Q: What does MACE-MPA-0 (machine-learned potential) give for a neutral Ga monovacancy (site 2 of 2) in a sheet of ordered In0.5Ga0.5Te (36-atom cell, from the pure elements)?
A: The defect formation energy is 1.74 eV.

Q: What does GGA-PBE give for neutral interstitial K in KNaH2S2 [Pm] (36-atom cell, from the pure elements)?
A: The defect formation energy is 0.69 eV.

Task: estimate the r2SCAN meta-GGA result for a neutral Al monovacancy (site 1 of 6) in Al6P2AsSb3 [Pmm2] (24-atom cell, from the pure elements).
Answer: defect formation energy 4.70 eV

Q: What does GGA-PBEsol give for neutral Ga on the In site in CuPt-ordered In0.5Ga0.5P [R3m] (28-atom cell, from the pure elements)?
A: The defect formation energy is -0.51 eV.

Q: What does GGA-PBE give for a neutral Al monovacancy (site 1 of 2) in Pd3Li3Al2 [Pmm2] (32-atom cell, from the pure elements)?
A: The defect formation energy is 1.31 eV.

Task: estimate the DFT-LDA result for neutral interstitial C in Zr3CN [R-3] (30-atom cell, from the pure elements) (remark: doubtful: it includes the strain energy of another functional's geometry).
Answer: defect formation energy -1.58 eV

Q: What does vdW-DF2 give for a neutral Ga monovacancy (next to 1 Ga and 3 Se) in ordered GaTe0.5Se0.5 [P-6m2] (32-atom cell, from the pure elements) (remark: doubtful: it includes the strain energy of another functional's geometry)?
A: The defect formation energy is 1.85 eV.

Task: estimate the GGA-PBEsol result for a neutral Ga monovacancy in a sheet of InGaSeTe (36-atom cell, from the pure elements).
Answer: defect formation energy 1.22 eV

Task: estimate the AM05 result for a neutral Ge monovacancy (site 8 of 9) in ordered Sn0.1Ge0.9 [Cm] (30-atom cell, Sn-rich).
Answer: defect formation energy 2.42 eV

Task: estimate the GGA-PBEsol result for a neutral Mo vacancy in MoP [P3m1] (under +1.2% of biaxial strain in the (0001) plane, 36-atom cell, P-rich).
Answer: defect formation energy 0.97 eV

Task: estimate the SevenNet-0+D3(BJ) (machine-learned potential) result for a neutral H interstitial in rutile GeO2 [P42/mnm] (24-atom cell, Ge-rich).
Answer: defect formation energy 0.59 eV

Q: What does GGA-PBEsol give for a neutral Si monovacancy (site 2 of 2) in NbTi3Si4 [Pmmm] (under -1.2% of biaxial strain in the (001) plane (on the ordered crystal's own axes), 32-atom cell, from the pure elements)?
A: The defect formation energy is 2.25 eV.

Task: estimate the PET-OMat-S+D3(BJ) (machine-learned potential) result for a neutral Se monovacancy (site 2 of 2) in Zn3SSe2 [P3m1] (24-atom cell, from the pure elements).
Answer: defect formation energy 3.52 eV

Task: estimate the SevenNet-0 (machine-learned potential) result for a neutral As monovacancy in Nb2CAs MAX phase (32-atom cell, from the pure elements).
Answer: defect formation energy 1.47 eV

Q: What does GGA-PBE give for a neutral Pb monovacancy in Pb2ZrTiO6 [P4mm] (30-atom cell, from the pure elements)?
A: The defect formation energy is 3.98 eV.

Q: What does r²SCAN+D3(BJ) give for neutral interstitial O in PdNb2O3S3 [Cm] (27-atom cell, from the pure elements)?
A: The defect formation energy is -0.77 eV.

Task: estimate the r2SCAN meta-GGA result for a neutral P monovacancy in CaNiZnP2 [I-4m2] (25-atom cell, from the pure elements).
Answer: defect formation energy 0.40 eV

Q: What does GGA-PBE give for neutral interstitial O in In3Al2P3As2 [Cm] (30-atom cell, from the pure elements) (remark: doubtful)?
A: The defect formation energy is -1.98 eV.

Task: estimate the PET-OMAD-S (machine-learned potential) result for a neutral Te monovacancy (site 1 of 3) in WMoSeTe3 [P3m1] (24-atom cell, from the pure elements) (remark: doubtful: it includes the strain energy of another functional's geometry).
Answer: defect formation energy 2.71 eV

Task: estimate the PBE+D3 result for neutral interstitial Ge in ilmenite-type ZnGeO3 (40-atom cell, from the pure elements) (remark: doubtful: it includes the strain energy of another functional's geometry).
Answer: defect formation energy 5.22 eV

Task: estimate the MACE-MPA-0 (machine-learned potential) result for a neutral Ge monovacancy (site 3 of 3) in ordered Si0.5Ge0.5 [Cm] (32-atom cell, Ge-rich).
Answer: defect formation energy 2.46 eV

Task: estimate the SevenNet-0 (machine-learned potential) result for a neutral Bi monovacancy in BiSc2InN4 [P4/mmm] (32-atom cell, from the pure elements).
Answer: defect formation energy -1.70 eV

Q: What does GGA-PBE give for a neutral Ga monovacancy (site 2 of 5) in InGa5N6 [Pm] (24-atom cell, from the pure elements)?
A: The defect formation energy is 6.65 eV.

Q: What does PET-OMat-S (machine-learned potential) give for a neutral C vacancy in Si5C [I-4m2] (54-atom cell, Si-rich)?
A: The defect formation energy is 2.03 eV.

Task: estimate the DFT-LDA result for a neutral Na monovacancy (next to 4 Al, 1 Ge, 4 Na and 4 Si) in Na2Al2SiGe [P4mm] (24-atom cell, from the pure elements) (remark: doubtful: it includes the strain energy of another functional's geometry).
Answer: defect formation energy 1.11 eV

Q: What does GGA-PBEsol give for neutral Ge on the Si site in ordered BaGe0.5Si0.5 [Amm2] (28-atom cell, from the pure elements)?
A: The defect formation energy is -0.34 eV.

Task: estimate the PET-OMat-S (machine-learned potential) result for a neutral Al monovacancy (site 2 of 3) in ordered In0.5Al1.5O3 [R3] (40-atom cell, from the pure elements).
Answer: defect formation energy 11.24 eV

Q: What does MACE-MPA-0 (machine-learned potential) give for a neutral Sc monovacancy (site 1 of 2) in Y2Sc3InN6 [C2/m] (24-atom cell, from the pure elements)?
A: The defect formation energy is 8.12 eV.

Q: What does PET-OMat-S (machine-learned potential) give for a neutral As monovacancy (site 3 of 3) in Ga2AlAs3 [P-4m2] (24-atom cell, from the pure elements)?
A: The defect formation energy is 2.71 eV.

Task: estimate the r2SCAN meta-GGA result for a neutral Sb monovacancy (site 3 of 5) in Ga6PSb5 [P1] (24-atom cell, from the pure elements) (remark: doubtful: it includes the strain energy of another functional's geometry).
Answer: defect formation energy 2.50 eV

Task: estimate the GGA-PBE result for a neutral Te vacancy (next to 3 Hg and 1 Zn) in HgZnTe2 [R3m] (under +2.4% of biaxial strain in the (0001) plane ({111} on the underlying cubic axes), 28-atom cell, from the pure elements) (remark: doubtful: it includes the strain energy of another functional's geometry).
Answer: defect formation energy 1.29 eV

Task: estimate the PET-MAD-S 1.6 (machine-learned potential) result for a neutral Si vacancy (next to 2 C) in Si3CGe2 [Cm] (30-atom cell, from the pure elements).
Answer: defect formation energy 1.94 eV